Calculated properties

rhombohedral ZnInGaO4 [R3m, No. 160], Be dopant on an In site, ordered model, charge -1, Be relaxed off the site
functional: GGA-PBEsol
remark: its small supercell probably lowers the symmetry
d(Be–O) for the 3 closest O neighboring Be or its starting site: 1.65 angstrom
k_stretch(Be–O) for the 3 nearest O neighbouring Be or its starting site: 5.0 eV/Å²
Be–O distance (4th to 6th nearest O among the neighbors of Be and of its initial site): 2.82 angstrom
radial force constant for the 4th to 6th shortest Be–O contacts (counting O atoms neighbouring Be or its unrelaxed site): -1.3 eV/Å²